Relaxed structures from a DFT study of the etch step (*O)2Si(OH)2 + HF(g) + HF(g) → (*O)2SiF(OH) + HF(g) + H2O(g) (HF replacing OH, with a second HF as the proton's relay) on amorphous SiO2 with 4.1 OH per nm²

They can include metastable forms and reference structures, such as a clean host or a free molecule. Learned potentials proposed many of the starting structures, and made any amorphous part.

A slab (H12O60Si29), relaxed in r2SCAN+rVV10 with the first 34 atoms held:
101
Lattice="12.0481 0 0 -0.1842 12.0409 0 0 0 25" pbc="T T F"
H 6.495 8.504 6
H 1.397 2.37 6.221
H 5.891 4.253 6.189
H 11.44 11.547 6.235
O 0.269 11.591 6.618
O 0.771 2.226 6.933
O 8.161 3.645 7.092
H 10.633 4.226 7.212
Si 6.606 3.958 7.436
Si 6.571 8.685 7.449
Si 0.771 0.764 7.654
O 7.192 10.182 7.744
H 2.94 4.14 7.884
Si 9.444 3.98 8.027
O 5.941 2.668 8.148
O 7.549 7.546 8.092
O 5.076 8.57 8.086
O 2.237 0.405 8.21
O 6.488 5.182 8.481
O 9.145 0.083 8.704
O 11.695 0.874 8.784
O 9.067 5.368 8.81
O 3.884 10.753 8.875
O 9.703 2.679 8.951
Si 7.654 6.183 8.968
Si 7.948 10.878 9.001
Si 3.326 0.06 9.347
Si 10.2 1.178 9.301
Si 4.285 9.267 9.312
O 8.806 9.659 9.647
O 2.968 8.441 9.835
O 6.863 11.426 10.101
O 5.329 9.28 10.562
O 2.308 11.819 10.685
Si 3.013 4.294 9.331
O 3.009 5.891 9.46
O 4.471 1.164 9.661
Si 5.366 2.515 9.669
O 4.383 3.746 9.988
O 1.805 3.596 10.161
O 7.319 6.419 10.536
Si 2.852 7.02 10.572
O 6.532 2.625 10.807
O 10.349 1.09 10.902
Si 9.2 9.471 11.213
O 1.41 6.787 11.282
O 10.69 9.986 11.491
O 11.73 3.266 11.563
O 4.136 7.028 11.575
Si 1.298 3.308 11.675
O 9 7.959 11.714
Si 7.109 11.489 11.705
O 9.046 3.175 11.785
Si 10.452 2.35 11.924
Si 4.96 8.402 11.91
O 7.959 0.862 12.041
Si 7.608 2.436 12.01
Si 7.653 7.084 11.964
Si 2.016 0.281 12.143
O 8.187 10.364 12.102
O 1.954 1.915 12.221
O 0.34 11.78 12.37
O 6.407 8.001 12.49
O 1.687 4.571 12.653
Si 1.179 6.122 12.748
O 5.867 11.314 12.726
O 3.963 9.256 12.846
Si 11.435 10.567 12.802
O 7.933 6.05 13.168
O 2.772 11.624 13.269
O 10.722 1.805 13.412
O 11.714 6.149 13.353
O 0.24 9.307 13.351
O 7.124 2.766 13.519
O 1.968 7.167 13.725
O 10.372 11.21 13.866
Si 3.375 10.278 13.956
Si 1.181 8.458 14.366
Si 5.956 11.278 14.378
Si 10.292 0.669 14.479
H 8.027 10.425 14.521
Si 8.234 6.466 14.723
O 9.701 7.186 14.743
O 8.741 0.949 14.816
Si 11.197 6.624 14.838
O 6.221 0.733 14.943
Si 7.375 1.858 14.869
O 2.288 9.501 14.884
O 7.14 10.269 14.865
O 4.58 10.669 14.938
H 7.033 8.348 15.137
O 7.112 7.409 15.365
O 0.156 7.768 15.426
O 8.348 5.115 15.626
O 11.207 0.757 15.809
O 11.126 5.348 15.858
H 9.242 4.958 15.966
H 7.53 3.708 16.057
O 7.315 2.762 16.181
H 11.937 4.971 16.202
H 10.884 1.273 16.548

A slab (F2H14O60Si29), relaxed in r2SCAN+rVV10 with the first 34 atoms held:
105
Lattice="12.0481 0 0 -0.1842 12.0409 0 0 0 25" pbc="T T F"
H 6.495 8.504 6
H 1.397 2.37 6.221
H 5.891 4.253 6.189
H 11.44 11.547 6.235
O 0.269 11.591 6.618
O 0.771 2.226 6.933
O 8.161 3.645 7.092
H 10.633 4.226 7.212
Si 6.606 3.958 7.436
Si 6.571 8.685 7.449
Si 0.771 0.764 7.654
O 7.192 10.182 7.744
H 2.94 4.14 7.884
Si 9.444 3.98 8.027
O 5.941 2.668 8.148
O 7.549 7.546 8.092
O 5.076 8.57 8.086
O 2.237 0.405 8.21
O 6.488 5.182 8.481
O 9.145 0.083 8.704
O 11.695 0.874 8.784
O 9.067 5.368 8.81
O 3.884 10.753 8.875
O 9.703 2.679 8.951
Si 7.654 6.183 8.968
Si 7.948 10.878 9.001
Si 3.326 0.06 9.347
Si 10.2 1.178 9.301
Si 4.285 9.267 9.312
O 8.806 9.659 9.647
O 2.968 8.441 9.835
O 6.863 11.426 10.101
O 5.329 9.28 10.562
O 2.308 11.819 10.685
Si 3.018 4.3 9.33
O 3.017 5.895 9.459
O 4.47 1.164 9.659
Si 5.362 2.514 9.664
O 4.39 3.751 9.987
O 1.815 3.596 10.156
O 7.315 6.418 10.534
Si 2.844 7.02 10.575
O 6.533 2.607 10.798
O 10.345 1.097 10.903
Si 9.2 9.472 11.216
O 1.402 6.784 11.277
O 11.732 3.283 11.529
O 10.678 10.004 11.513
O 4.131 7.03 11.578
Si 1.301 3.322 11.671
O 8.997 7.958 11.713
Si 7.108 11.487 11.702
O 9.041 3.183 11.757
Si 10.458 2.375 11.903
Si 4.955 8.401 11.911
Si 7.615 2.432 11.991
Si 7.651 7.083 11.96
Si 2.009 0.287 12.143
O 7.963 0.856 12.064
O 8.174 10.354 12.103
O 1.949 1.921 12.214
O 0.33 11.798 12.38
O 6.402 7.989 12.497
O 1.686 4.582 12.645
O 5.863 11.311 12.718
Si 1.169 6.133 12.756
Si 11.415 10.594 12.827
O 3.973 9.263 12.852
O 7.936 6.036 13.158
O 2.771 11.627 13.264
O 10.722 1.857 13.398
O 11.71 6.163 13.36
O 0.215 9.345 13.392
O 7.13 2.775 13.5
O 1.959 7.201 13.704
O 10.332 11.261 13.868
Si 3.367 10.28 13.959
Si 1.165 8.467 14.382
Si 5.961 11.261 14.364
Si 10.337 0.731 14.487
H 8.031 10.398 14.468
Si 8.298 6.41 14.705
O 9.71 7.198 14.74
Si 7.39 1.87 14.844
O 7.152 10.247 14.841
O 6.271 0.717 14.924
O 8.808 1.084 14.906
Si 11.212 6.594 14.876
O 2.285 9.51 14.887
O 4.583 10.678 14.936
H 7.123 8.349 15.134
O 7.14 7.394 15.339
O 0.152 7.771 15.436
O 8.479 5.123 15.636
H 5.798 6.835 15.569
F 4.919 6.404 15.676
O 11.329 0.77 15.755
H 7.933 4.313 15.764
O 11.249 5.327 15.87
O 7.265 2.867 16.114
H 10.366 4.988 16.081
H 4.92 4.974 16.155
H 11.422 1.579 16.261
H 6.365 3.203 16.327
F 4.947 4.059 16.449

A slab (H12O60Si29), relaxed in r2SCAN+rVV10 with the first 34 atoms held:
101
Lattice="12.0481 0 0 -0.1842 12.0409 0 0 0 25" pbc="T T F"
H 6.495 8.504 6
H 1.397 2.37 6.221
H 5.891 4.253 6.189
H 11.44 11.547 6.235
O 0.269 11.591 6.618
O 0.771 2.226 6.933
O 8.161 3.645 7.092
H 10.633 4.226 7.212
Si 6.606 3.958 7.436
Si 6.571 8.685 7.449
Si 0.771 0.764 7.654
O 7.192 10.182 7.744
H 2.94 4.14 7.884
Si 9.444 3.98 8.027
O 5.941 2.668 8.148
O 7.549 7.546 8.092
O 5.076 8.57 8.086
O 2.237 0.405 8.21
O 6.488 5.182 8.481
O 9.145 0.083 8.704
O 11.695 0.874 8.784
O 9.067 5.368 8.81
O 3.884 10.753 8.875
O 9.703 2.679 8.951
Si 7.654 6.183 8.968
Si 7.948 10.878 9.001
Si 3.326 0.06 9.347
Si 10.2 1.178 9.301
Si 4.285 9.267 9.312
O 8.806 9.659 9.647
O 2.968 8.441 9.835
O 6.863 11.426 10.101
O 5.329 9.28 10.562
O 2.308 11.819 10.685
Si 3.016 4.297 9.329
O 3.014 5.893 9.456
O 4.471 1.164 9.66
Si 5.362 2.516 9.667
O 4.387 3.75 9.987
O 1.812 3.587 10.153
O 7.314 6.422 10.532
Si 2.849 7.019 10.572
O 6.524 2.616 10.815
O 10.337 1.092 10.903
Si 9.199 9.467 11.214
O 1.407 6.781 11.275
O 11.731 3.271 11.536
O 10.682 9.994 11.502
O 4.137 7.026 11.572
Si 1.3 3.312 11.669
O 8.996 7.956 11.712
Si 7.106 11.484 11.702
O 9.039 3.181 11.76
Si 10.452 2.367 11.905
Si 4.961 8.398 11.91
Si 7.612 2.437 12.002
Si 7.653 7.076 11.965
Si 2.006 0.279 12.142
O 7.946 0.858 12.072
O 8.182 10.361 12.104
O 1.948 1.913 12.219
O 0.326 11.789 12.371
O 6.408 7.996 12.493
O 1.69 4.572 12.64
Si 1.17 6.122 12.748
O 5.858 11.298 12.715
Si 11.426 10.573 12.815
O 3.969 9.254 12.85
O 7.933 6.024 13.147
O 11.709 6.155 13.337
O 2.759 11.615 13.268
O 10.708 1.839 13.399
O 0.232 9.323 13.369
O 7.152 2.773 13.529
O 1.965 7.177 13.708
O 10.352 11.228 13.871
Si 3.357 10.265 13.958
Si 1.162 8.443 14.375
H 7.993 10.3 14.405
Si 5.954 11.231 14.36
Si 10.339 0.696 14.476
Si 8.262 6.394 14.715
O 9.699 7.162 14.727
Si 7.397 1.823 14.831
O 7.136 10.226 14.843
O 6.263 0.69 14.932
O 8.8 1.01 14.89
Si 11.197 6.572 14.854
O 2.279 9.488 14.888
O 4.567 10.672 14.937
H 7.008 8.225 15.172
O 7.111 7.288 15.391
O 0.142 7.748 15.421
O 8.522 5.049 15.57
O 11.326 0.774 15.751
H 7.851 4.388 15.809
O 11.252 5.294 15.84
H 10.365 4.932 15.997
H 11.5 1.631 16.146
O 7.221 2.829 16.101
H 7.015 2.45 16.958
